formula	space group	system	theory	remark	E_surf [J m⁻²]
Li8Sn11RuBr32	P1	(101) surface	r2SCAN meta-GGA	perhaps lowered by a distortion	0.10
Cu2Al2Ge	P-3m1	(01-11) surface	r2SCAN meta-GGA	perhaps lowered by a distortion	0.68